First-principles data

CdHgZn<sub>2</sub>S<sub>4</sub> (space group #156); DFT-PBEsol (remark: doubtful); static dielectric constant κ 11.4
NaSr<sub>2</sub>InI<sub>5</sub>Br (space group #1); DFT-r2SCAN; static dielectric constant κ 8.6
Cu<sub>2</sub>GaAlSeS<sub>3</sub> (space group #1); DFT-PBEsol (remark: doubtful); static dielectric constant κ 10.4
KBe<sub>2</sub>BO<sub>3</sub>F<sub>2</sub> (space group #155); DFT-r2SCAN; static dielectric constant κ 5.2
Mg3GeSe4 (space group I-42m); DFT-r2SCAN; static dielectric constant κ 9.8
YGaCO (space group #166), -4.5% uniaxial strain along [1-100], other dimensions held; DFT-PBEsol; static dielectric constant κ 19.2
Rb<sub>2</sub>TeS<sub>2</sub>F<sub>4</sub> (space group #12); DFT-PBEsol; static dielectric constant κ 7.0
BiTlF<sub>6</sub> (space group #148); DFT-PBEsol; static dielectric constant κ 9.5
Li<sub>2</sub>LaYTe<sub>4</sub> (space group #10); DFT-r2SCAN; static dielectric constant κ 22.8
dolomite-type SrMgC<sub>2</sub>O<sub>6</sub>; DFT-PBEsol; static dielectric constant κ 9.2
KBaAs (space group #216); DFT-r2SCAN; static dielectric constant κ 9.7
Al<sub>5</sub>P<sub>4</sub>As (space group #119); DFT-PBEsol; static dielectric constant κ 10.7
RbCdInI<sub>6</sub> (space group #149); DFT-PBEsol; static dielectric constant κ 8.6
Li3HF2 (space group C2/c); DFT-PBEsol; static dielectric constant κ 9.4
Pb<sub>4</sub>CdTeSe<sub>4</sub> (space group #87); DFT-PBEsol (remark: doubtful); static dielectric constant κ 111.6
Na<sub>2</sub>PbI<sub>4</sub> (space group #65), +2.4% biaxial strain in the (001) plane; DFT-PBEsol; static dielectric constant κ 10.1
SrHfO<sub>3</sub> (space group #148), +2% biaxial strain in the (0001) plane, other dimensions held; DFT-PBEsol; static dielectric constant κ 14.8 [experiment: unstrained SrHfO3 (Pnma): static permittivity 28 (single crystal)]
scheelite LuVO<sub>4</sub>; DFT-PBEsol; static dielectric constant κ 16.9
Na2CsNbO4 (space group I-42m), -3% biaxial strain in the (001) plane; r²SCAN+D3(BJ); static dielectric constant κ 5.9
Rb<sub>2</sub>AuCuSe<sub>2</sub> (space group #12); DFT-PBEsol; static dielectric constant κ 8.6
Ba<sub>2</sub>OsO<sub>6</sub> (space group #164); r²SCAN+D3(BJ); static dielectric constant κ 21.2
CdIn2SiO6 (space group R3), on the lattice of ZnIn2SiO6; DFT-PBEsol; static dielectric constant κ 12.3
Ba<sub>2</sub>SrH<sub>3</sub>O<sub>3</sub>Br<sub>3</sub> (space group #146), +2% uniaxial strain along [11-20]; DFT-r2SCAN; static dielectric constant κ 8.9
AcScSeO<sub>6</sub> (space group #149), on the lattice of AcScTeO6; DFT-r2SCAN; static dielectric constant κ 17.6